Computed values

| Compound | Symmetry | Case | Functional | Migration barrier for 3D diffusion [eV] |
|---|---|---|---|---|
| Al2O3 | R-3c | Ag migration by the interstitial mechanism, corundum, charge +2, unpaired electrons: 1 | HSE06 | 1.99 |